Computed values

crystal; case; functional; remark; result
antipolar o-Hf₀.₅Zr₀.₅O₂ (210) film (Pbca, freestanding, 8 cation layers thick); indices defined for lattice constants 10.0, 5.2, 5.1 Å, hafnium and zirconium occupying alternate planes, nothing adsorbed; r2SCAN+rVV10; not checked against measurements; "surface energy per unit area (mean of both faces) 2.0 J/m²; energy with respect to the bulk monoclinic (P21/c) phase 584.5 meV per cation; parent-crystal ΔE vs. bulk monoclinic (P21/c) 22.0 meV per cation; size of the vacuum-level shift from one face to the other 0.11 eV"
a free-standing (100) film of 6 cation layers cut from monoclinic (P21/c) HfO2; with 2 H2O taken up on each face per 27 Å² cell; r2SCAN+rVV10; this method missed its lab check; "surface energy per unit area (mean of both faces, relative to the crystal and free H2O at 0 K) -0.1 J/m²; E_ads per H₂O on the clean slab (negative if exothermic) -1.940 eV"
free-standing (010) slab of monoclinic (P21/c) ZrO₂ with 6 cation layers; under +3% biaxial strain, clean surfaces; r2SCAN+rVV10; not checked against measurements; "surface energy per unit area (mean of both faces, relative to the equally strained crystal) 1.9 J/m²; E_rel (ref. bulk m-phase, P21/c, at zero strain) 610.1 meV per cation; excess energy of the equally strained parent bulk over the zero-strain bulk monoclinic polymorph (P21/c) 44.8 meV per cation; size of the vacuum-level shift from one face to the other 0.00 eV"